Simulation summary

Formula, Case, Method, Remark, Result
reaction Al(CH3CH(CH2)CH3)2(CH3O)* → Al(CH3CH(CH2)CH3)2* + CH3O* on Al-terminated D023-ZrAl3(110), -, harmonic transition-state theory on RPBE//rev-vdW-DF2, -, base-10 logarithm of the forward reaction rate constant in s⁻¹ at 200 °C 6.8; base-10 logarithm of the forward reaction rate constant in s⁻¹ at 300 °C 8.0; base-10 logarithm of the forward reaction rate constant in s⁻¹ at 400 °C 8.8; log10 of the reverse reaction rate per site in s⁻¹ at unit coverages and 300 °C 7.0; log10 of the reactive sticking probability at 300 °C -6.5
decomposition of MoO(OH)Cl2* into MoO2Cl2* and H* over the Mo/Si-terminated (110) facet of MoSi2 in its tetragonal phase, -, harmonic transition-state theory on RPBE//rev-vdW-DF2, -, base-10 logarithm of the forward reaction rate constant in s⁻¹ at 200 °C 6.0; base-10 logarithm of the forward reaction rate constant in s⁻¹ at 300 °C 7.2; base-10 logarithm of the forward reaction rate constant in s⁻¹ at 400 °C 8.1; log10 of the reverse reaction rate per site in s⁻¹ at unit coverages and 300 °C 6.3
SiHCl3* decomposition to SiHCl2* + Cl* over Co/Si-terminated CoSi(100) with 13.7 atoms/nm² of predeposited silicon, supercell area of 1.17 nm², harmonic transition-state theory on r2SCAN+rVV10//rev-vdW-DF2, the same calculation in rev-vdW-DF2 missed its lab check on clean surfaces' barriers; the saddle is mainly another motion than the bond's breaking; the slab's lower magnetic state isn't used, base-10 logarithm of the forward reaction rate constant in s⁻¹ at 200 °C 5.1; base-10 logarithm of the forward reaction rate constant in s⁻¹ at 300 °C 6.3; base-10 logarithm of the forward reaction rate constant in s⁻¹ at 400 °C 7.2; log10 of the reverse reaction rate per site in s⁻¹ at unit coverages and 300 °C -2.8; log10 of the reactive sticking probability at 300 °C -6.1
reaction Ta(N(CH3)2)5(NH3)* → Ta(HN(CH3)2)(N(CH3)2)4(NH2)* on N-terminated ε-TaN(10-11), -, harmonic transition-state theory on optB88-vdW//rev-vdW-DF2, the same calculation in rev-vdW-DF2 missed its lab check on barriers; further bonds break past the saddle, base-10 logarithm of the forward reaction rate constant in s⁻¹ at 200 °C 5.8; base-10 logarithm of the forward reaction rate constant in s⁻¹ at 300 °C 6.5; base-10 logarithm of the forward reaction rate constant in s⁻¹ at 400 °C 7.0; base-10 logarithm of the reverse reaction rate constant in s⁻¹ at 300 °C -2.5
splitting of surface-bound AlCl3 into adsorbed AlCl2 and one chlorine adatom on the aluminum-terminated (110) face of Al3Ta precovered with 5.7 iodine atoms per square nanometer, supercell area of 1.4 nm², harmonic transition-state theory on RPBE//rev-vdW-DF2, "may be too fast, as any rise to the separated fragments isn't counted", base-10 logarithm of the forward reaction rate constant in s⁻¹ at 200 °C 2.6; base-10 logarithm of the forward reaction rate constant in s⁻¹ at 300 °C 4.3; base-10 logarithm of the forward reaction rate constant in s⁻¹ at 400 °C 5.5
reaction Ir(cod)(Cp)* + O* → Ir(cyclo[CCH2CH2CHCHCH2CH2CH])(Cp)* + OH* on Ir(211) precovered with 7.7 O per nm², "1.82 nm² cell, cod: 1,5-cyclooctadiene", harmonic transition-state theory on rev-vdW-DF2, "this method missed its lab check on clean surfaces' barriers; may be too fast, as any rise to the separated fragments isn't counted", "log10 of the forward rate constant in s⁻¹ at 200 °C, per site at unit coverages 4.4; log10 of the forward rate constant in s⁻¹ at 300 °C, per site at unit coverages 5.9; log10 of the forward rate constant in s⁻¹ at 400 °C, per site at unit coverages 7.1"
reaction OH* → H* + O* on Al/Cu-terminated θ-CuAl2(101), -, harmonic transition-state theory on r2SCAN+rVV10//rev-vdW-DF2, the same calculation in rev-vdW-DF2 missed its lab check on barriers, base-10 logarithm of the forward reaction rate constant in s⁻¹ at 200 °C 4.5; base-10 logarithm of the forward reaction rate constant in s⁻¹ at 300 °C 5.9; base-10 logarithm of the forward reaction rate constant in s⁻¹ at 400 °C 6.9; log10 of the reverse reaction rate per site in s⁻¹ at unit coverages and 300 °C -1.0
the reaction Mo((CH3)3CN)2Cl2* → Mo((CH3)3CN)2Cl* + Cl* on Mo(110) precovered with 24.0 B per nm², 1.75 nm² cell, harmonic transition-state theory on r2SCAN+rVV10//rev-vdW-DF2, "the same calculation in rev-vdW-DF2 missed its lab check on clean surfaces' barriers; an adsorbed state may be short-lived; the barrier may be far too high, as the path may not begin at the reactant's lowest pose; the search may have missed a lower arrangement of the layer; no saddle was found on the path; may be too fast, as any rise to the separated fragments isn't counted", base-10 logarithm of the forward reaction rate constant in s⁻¹ at 200 °C 3.9; base-10 logarithm of the forward reaction rate constant in s⁻¹ at 300 °C 5.9; base-10 logarithm of the forward reaction rate constant in s⁻¹ at 400 °C 7.4
reaction Ru(dmbd)(CO)3* → Ru(dmbd)(CO)2* + CO* on Ru(0001) precovered with 7.5 NH per nm², "1.59 nm² cell, dmbd: 2,3-dimethylbutadiene", harmonic transition-state theory on optB88-vdW//rev-vdW-DF2, "the same calculation in rev-vdW-DF2 missed its lab check on clean surfaces' barriers; a ligand is bound by another atom than usual; the layer has a lower arrangement that the search missed; may be too fast, as any rise to the separated fragments isn't counted", base-10 logarithm of the forward reaction rate constant in s⁻¹ at 200 °C 12.3; base-10 logarithm of the forward reaction rate constant in s⁻¹ at 300 °C 12.6; base-10 logarithm of the forward reaction rate constant in s⁻¹ at 400 °C 12.8
reaction NH* + O* → OH* + N* on Si-terminated CoSi2(111) precovered with 5.4 SiCl per nm², supercell area of 1.12 nm², harmonic transition-state theory on RPBE//rev-vdW-DF2, "a lower minimum lies just before the saddle; only an estimate, as no saddle converged", "log10 of the forward rate constant in s⁻¹ at 200 °C, per site at unit coverages 7.7; log10 of the forward rate constant in s⁻¹ at 300 °C, per site at unit coverages 8.9; log10 of the forward rate constant in s⁻¹ at 400 °C, per site at unit coverages 9.7"
Al(CH3CH(CH2)CH3)Cl* decomposition to Al(CH3CH(CH2)CH3)* + Cl* on the aluminum-terminated (10-11) surface of Ni2Al3, -, harmonic transition-state theory on r2SCAN+rVV10//rev-vdW-DF2, the same calculation in rev-vdW-DF2 missed its lab check on barriers, base-10 logarithm of the forward reaction rate constant in s⁻¹ at 200 °C 11.7; base-10 logarithm of the forward reaction rate constant in s⁻¹ at 300 °C 11.8; base-10 logarithm of the forward reaction rate constant in s⁻¹ at 400 °C 11.9; log10 of the reverse reaction rate per site in s⁻¹ at unit coverages and 300 °C 7.6
CHCCHCHCHCC* → CCCHCHCHCC* + H* on Rh(100), -, harmonic transition-state theory on optB88-vdW//rev-vdW-DF2, the same calculation in rev-vdW-DF2 missed its lab check on barriers, base-10 logarithm of the forward reaction rate constant in s⁻¹ at 200 °C 4.0; base-10 logarithm of the forward reaction rate constant in s⁻¹ at 300 °C 5.7; base-10 logarithm of the forward reaction rate constant in s⁻¹ at 400 °C 6.8; log10 of the reverse reaction rate per site in s⁻¹ at unit coverages and 300 °C 7.2
reaction Ni(CH2CHCH2)(Cp)* → Ni(cyclo[CCHCHCHCH])(CH2CHCH2)* + H* on Al/Ni-terminated NiAl(110) precovered with 2.1 CH3CH(CH2)CH3 per nm², supercell area of 0.94 nm², harmonic transition-state theory on RPBE//rev-vdW-DF2, "may be too fast, as any rise to the separated fragments isn't counted; the reactant is unbound in this method, so this means little", base-10 logarithm of the forward reaction rate constant in s⁻¹ at 200 °C -1.3; base-10 logarithm of the forward reaction rate constant in s⁻¹ at 300 °C 1.1; base-10 logarithm of the forward reaction rate constant in s⁻¹ at 400 °C 2.8
step cyclo[CH(SiH3)CHCHCHCH]* → cyclo[CH(SiH2)CHCHCHCH]* + H* on silicon-terminated HfSi(210) (axes b < c < a), -, harmonic transition-state theory on optB88-vdW//rev-vdW-DF2, the same calculation in rev-vdW-DF2 missed its lab check on barriers; the saddle has no imaginary mode on a rigid slab, base-10 logarithm of the forward reaction rate constant in s⁻¹ at 200 °C 9.3; base-10 logarithm of the forward reaction rate constant in s⁻¹ at 300 °C 9.8; base-10 logarithm of the forward reaction rate constant in s⁻¹ at 400 °C 10.2; log10 of the reverse reaction rate per site in s⁻¹ at unit coverages and 300 °C 11.6; log10 of the reactive sticking probability at 300 °C 0.0
the reaction WOCl4* → WCl4* + O* on Si-terminated tetragonal WSi2(112) precovered with 12.1 O per nm², 1.24 nm² cell, harmonic transition-state theory on optB88-vdW//rev-vdW-DF2, "the same calculation in rev-vdW-DF2 missed its lab check on clean surfaces' barriers; the surface itself rearranges; it may split as it lands; the barrier may be far too high, as the path may not begin at the reactant's lowest pose; the layer rearranges into a higher form than its reference, and a lower one may exist; may include a further rebuilding of the surface; may be too fast, as any rise to the separated fragments isn't counted", base-10 logarithm of the forward reaction rate constant in s⁻¹ at 200 °C -13.1; base-10 logarithm of the forward reaction rate constant in s⁻¹ at 300 °C -8.8; base-10 logarithm of the forward reaction rate constant in s⁻¹ at 400 °C -5.8
*CH2CHCO + *O → *CHCHCO + *OH on Ni(111), -, harmonic transition-state theory on rev-vdW-DF2, this method missed its lab check on barriers, "log10 of the forward rate constant in s⁻¹ at 200 °C, per site at unit coverages 1.7; log10 of the forward rate constant in s⁻¹ at 300 °C, per site at unit coverages 3.7; log10 of the forward rate constant in s⁻¹ at 400 °C, per site at unit coverages 5.2; log10 of the reverse reaction rate per site in s⁻¹ at unit coverages and 300 °C 3.8"
on-surface decomposition of Ti(N(CH3)2)3* to Ti(N(CH3)2)2* and N(CH3)2* on Si/Ti-terminated Ti5Si3(0001), -, harmonic transition-state theory on RPBE//rev-vdW-DF2, the program warned about an electronic state, base-10 logarithm of the forward reaction rate constant in s⁻¹ at 200 °C 11.0; base-10 logarithm of the forward reaction rate constant in s⁻¹ at 300 °C 11.5; base-10 logarithm of the forward reaction rate constant in s⁻¹ at 400 °C 11.8; log10 of the reverse reaction rate per site in s⁻¹ at unit coverages and 300 °C 10.0
reaction Hf(N(CH3)2)Cp(NH)* → HfCp(NH)* + N(CH3)2* on Hf/N-terminated HfN(100), -, harmonic transition-state theory on optB88-vdW//rev-vdW-DF2, the same calculation in rev-vdW-DF2 missed its lab check on barriers, base-10 logarithm of the forward reaction rate constant in s⁻¹ at 200 °C -0.4; base-10 logarithm of the forward reaction rate constant in s⁻¹ at 300 °C 2.0; base-10 logarithm of the forward reaction rate constant in s⁻¹ at 400 °C 3.7; log10 of the reverse reaction rate per site in s⁻¹ at unit coverages and 300 °C 6.0
reaction Cu(hfac)(vtms)* → Cu(CF3C(O)CC(CF3)O)(vtms)* + H* on Al/Cu-terminated η2-CuAl(001) (axes b < c < a), "hfac: hexafluoroacetylacetonate, vtms: vinyltrimethylsilane, SiC5H12", harmonic transition-state theory on r2SCAN+rVV10//rev-vdW-DF2, "the same calculation in rev-vdW-DF2 missed its lab check on barriers; the barrier may be too low, as DFT didn't follow the whole path; a much lower path may exist; it probably has a faster way to split", base-10 logarithm of the forward reaction rate constant in s⁻¹ at 200 °C -6.8; base-10 logarithm of the forward reaction rate constant in s⁻¹ at 300 °C -3.3; base-10 logarithm of the forward reaction rate constant in s⁻¹ at 400 °C -0.7; log10 of the reverse reaction rate per site in s⁻¹ at unit coverages and 300 °C 5.6; log10 of the reactive sticking probability at 300 °C 0.0
elementary step HI* → H* + I* on the Si-terminated NbSi2(10-12) surface bearing 5.2 pre-adsorbed I per nm², supercell area of 1.53 nm², harmonic transition-state theory on rev-vdW-DF2, this method missed its lab check on clean surfaces' barriers; the surface itself rearranges; the saddle is mainly another motion than the bond's breaking, base-10 logarithm of the forward reaction rate constant in s⁻¹ at 200 °C 10.7; base-10 logarithm of the forward reaction rate constant in s⁻¹ at 300 °C 11.0; base-10 logarithm of the forward reaction rate constant in s⁻¹ at 400 °C 11.2; log10 of the reverse reaction rate per site in s⁻¹ at unit coverages and 300 °C 2.0
formation of Ru(CO)3* and CH3C(CH)C(CH2)CH3* from Ru(CH3C(CH)C(CH2)CH3)(CO)3* on RuAl(110) terminated by both Al and Ru atoms, -, harmonic transition-state theory on r2SCAN+rVV10//rev-vdW-DF2, "the same calculation in rev-vdW-DF2 missed its lab check on barriers; the barrier may be far too high, as the path may not begin at the reactant's lowest pose; the slab's lower magnetic state isn't used", base-10 logarithm of the forward reaction rate constant in s⁻¹ at 200 °C 4.2; base-10 logarithm of the forward reaction rate constant in s⁻¹ at 300 °C 6.0; base-10 logarithm of the forward reaction rate constant in s⁻¹ at 400 °C 7.2; log10 of the reverse reaction rate per site in s⁻¹ at unit coverages and 300 °C 0.9
reaction Rh(CH2CHCH2)(CO)2* → Rh(CH2CHCH2)(CO)* + CO* on Si-terminated MnP-type RhSi(011) (axes b < a < c) precovered with 3.8 CH2CHCH2 per nm², supercell area of 1.58 nm², harmonic transition-state theory on optB88-vdW//rev-vdW-DF2, "the same calculation in rev-vdW-DF2 missed its lab check on clean surfaces' barriers; the layer has a lower arrangement that the search missed; the layer rearranges into a higher form than its reference, and a lower one may exist; may be too fast, as any rise to the separated fragments isn't counted", base-10 logarithm of the forward reaction rate constant in s⁻¹ at 200 °C 10.7; base-10 logarithm of the forward reaction rate constant in s⁻¹ at 300 °C 11.3; base-10 logarithm of the forward reaction rate constant in s⁻¹ at 400 °C 11.7
"SiHCl3(ads) → SiCl3(ads) + H(ads) on Si-terminated IrSi(011), axes b < a < c, at an Ir precoverage of 19.1 nm⁻²", supercell area of 1.57 nm², harmonic transition-state theory on rev-vdW-DF2, "this method missed its lab check on clean surfaces' barriers; the surface itself rearranges; it may split as it lands; may be too fast, as any rise to the separated fragments isn't counted; further bonds break past the saddle", base-10 logarithm of the forward reaction rate constant in s⁻¹ at 200 °C 9.3; base-10 logarithm of the forward reaction rate constant in s⁻¹ at 300 °C 9.8; base-10 logarithm of the forward reaction rate constant in s⁻¹ at 400 °C 10.2
reaction SiH* → H* + Si* on Si-terminated Mo3Si(110) precovered with 4.4 Cl per nm², supercell area of 1.35 nm², harmonic transition-state theory on r2SCAN+rVV10//rev-vdW-DF2, the same calculation in rev-vdW-DF2 missed its lab check on clean surfaces' barriers, base-10 logarithm of the forward reaction rate constant in s⁻¹ at 200 °C 8.1; base-10 logarithm of the forward reaction rate constant in s⁻¹ at 300 °C 9.1; base-10 logarithm of the forward reaction rate constant in s⁻¹ at 400 °C 9.7; log10 of the reverse reaction rate per site in s⁻¹ at unit coverages and 300 °C 11.3
reaction Si2H6* → 2 SiH3* on Ni/Si-terminated NiSi(111) precovered with 1.3 iPr-amd per nm², "1.54 nm² cell, iPr-amd: N,N'-diisopropylacetamidinate", harmonic transition-state theory on rev-vdW-DF2, this method missed its lab check on clean surfaces' barriers; an adsorbed state may be short-lived, base-10 logarithm of the forward reaction rate constant in s⁻¹ at 200 °C 5.4; base-10 logarithm of the forward reaction rate constant in s⁻¹ at 300 °C 6.3; base-10 logarithm of the forward reaction rate constant in s⁻¹ at 400 °C 6.9